Computed values

| Compound | Symmetry | Case | Theory | Remark | Result |
|---|---|---|---|---|---|
| ordered W<sub>0.5</sub>Mo<sub>0.5</sub>Rh | I4/mmm, #139 | - | PET-OMAD-S (machine-learned potential) | - | elastic stiffness c44 171.4 GPa; Poisson's ratio ν<sub>H</sub> in the Hill approximation 0.273; polycrystalline P-wave velocity 5.686 km/s; speed of sound (shear waves, polycrystal) 3.177 km/s; Debye temperature Θ<sub>D</sub> from the average sound velocity 433.5 K |
| Al<sub>2</sub>TeSe<sub>4</sub> | I4/m, #87 | at 1.5 GPa | r2SCAN meta-GGA | - | volume per atom 25.3 Å³ per atom |
| Y<sub>2</sub>In<sub>2</sub>GaN<sub>5</sub> (yttrium indium gallium nitride) | R-3m, #166 | - | HSE06 hybrid DFT | - | theoretical E<sub>g</sub> (direct) 2.446 eV |
| Ca-Zr-Ru compound CaZr<sub>2</sub>Ru<sub>2</sub> | I4/mmm, #139 | - | r2SCAN+rVV10 | - | DOS within ~0.2 eV of E<sub>F</sub> 0.583 states/eV per atom |
| ordered Cd<sub>0.2</sub>Zn<sub>0.8</sub>Se<sub>0.2</sub>Te<sub>0.8</sub> | R3m, #160 | +2.4% biaxial strain in the (10-10) plane, other dimensions held | r2SCAN meta-GGA | - | energy relative to the unstrained structure 11.43 meV/atom; average in-plane stress (tensile positive) 2.523 GPa |
| Na2SnAs2 | P-3m1 | - | r2SCAN meta-GGA | - | formation energy per atom -0.23 eV/atom |
| BaPd2Al | P63/mmc | - | r2SCAN meta-GGA | - | lattice parameter a 4.400 angstrom; c lattice constant 11.39 angstrom; D<sub>calc</sub> 6.561 g/cc; average nearest-neighbor distance ⟨d<sub>NN</sub>⟩ 2.784 angstrom |
| rock salt calcium selenide | Fm-3m, #225 | +0.5% uniaxial strain along [111] | optB88-vdW | - | volume per atom 26.4 Å³ per atom |
| NbOFBr<sub>2</sub> | C2, #5 | - | r2SCAN+D3(BJ) | - | lowest Γ-point phonon frequency excluding acoustic modes (imaginary reported as negative) 46.70 1/cm |
| GaAl<sub>2</sub>BAs<sub>4</sub> | P3m1, #156 | - | DFT (PBEsol) | - | G<sub>H</sub> 43.83 GPa; E<sub>VRH</sub> 110.9 GPa; elastic stiffness c11 136.0 GPa; elastic stiffness c12 50.57 GPa; elastic stiffness c13 37.65 GPa; elastic stiffness c33 190.4 GPa |
| Cd-Pd-Ni-In compound CdPdNiIn | F-43m, #216 | - | DFT (PBEsol) | - | theoretical VBM–CBM gap 0.00 eV |
| CdPb<sub>2</sub>SeTe<sub>2</sub> | I-4m2, #119 | on the lattice of CdHg2SeTe2 | r2SCAN meta-GGA | without LO-TO splitting | highest-frequency Γ mode without LO–TO splitting 196 1/cm |
| RbCdSbBr3Cl3 | P1 | +1.6% uniaxial strain along [100] | DFT (PBEsol) | - | lowest Γ-point phonon frequency excluding acoustic modes (imaginary reported as negative) 23.97 1/cm; mean electronic dielectric constant ε<sub>∞</sub> 3.481; polarization-averaged long-wavelength refractive index 1.866 |
| LuRh<sub>2</sub>PtB (lutetium rhodium platinum boride) | P4/mmm, #123 | - | r2SCAN-L | - | formation energy per atom -0.84 eV/atom |
| Mg<sub>6</sub>SSe<sub>2</sub>Te<sub>3</sub> | Pm, #6 | -1.2% biaxial strain in the (100) plane | r2SCAN+D3(BJ)-ATM | - | mean electronic dielectric constant ε<sub>∞</sub> 4.636; polarization-averaged long-wavelength refractive index 2.153 |
| ordered AlP<sub>0.5</sub>As<sub>0.5</sub> | P-4m2, #115 | - | PBEsol on HSE06 bands+SOC | doubtful | μ<sub>h</sub>,c (300 K) 145.1 cm2/V·s; longitudinal hole mobility μ<sub>h</sub> (along the stress, T = 300 K) 145.1 cm2/V·s |
| ordered Si<sub>0.5</sub>Ge<sub>0.125</sub>Sn<sub>0.375</sub> | Pmm2, #25 | +0.8% biaxial strain in the (010) plane | DFT (PBEsol) | - | lowest Γ-point phonon frequency excluding acoustic modes (imaginary reported as negative) 62.04 1/cm |
| KGaSi (potassium gallium silicide) | P6<sub>3</sub>/mmc, #194 | - | BEEF-vdW | - | directional harmonic mean hole mass ⟨1/m<sub>h</sub>*⟩⁻¹ 0.131 mₑ; G<sub>H</sub> 24.16 GPa; E<sub>VRH</sub> 57.82 GPa; elastic stiffness c11 105.3 GPa; elastic stiffness c12 23.39 GPa |
| Cd8S6TeSe | Pm | - | r2SCAN0+SOC | - | theoretical VBM–CBM gap 2.74 eV |
| BaFe2C2 | I4/mmm | - | SOGGA | without LO-TO splitting | highest-frequency Γ mode without LO–TO splitting 646 1/cm |
| Ti-Ru-Al compound Ti<sub>4</sub>Ru<sub>3</sub>Al | Pmmm, #47 | - | r2SCAN meta-GGA | - | formation energy per atom -0.71 eV/atom |
| ordered BaS<sub>0.2</sub>Se<sub>0.8</sub> | Immm, #71 | +1.6% uniaxial strain along [010] | DFT-LDA | - | theoretical E<sub>g</sub> (direct) 2.186 eV |
| PbAg<sub>2</sub>SiS<sub>3</sub>Se | P1, #1 | - | r2SCAN meta-GGA | - | electron band mass 0.53 mₑ |
| ZnTl<sub>2</sub>SnAs<sub>4</sub> (zinc thallium tin arsenide) | I-42m, #121 | - | MACE-MPA-0 (machine-learned potential) | - | G<sub>H</sub> 16.34 GPa; E<sub>VRH</sub> 44.26 GPa; elastic stiffness c11 63.35 GPa; elastic stiffness c12 43.32 GPa; elastic stiffness c13 44.22 GPa; elastic stiffness c33 66.35 GPa |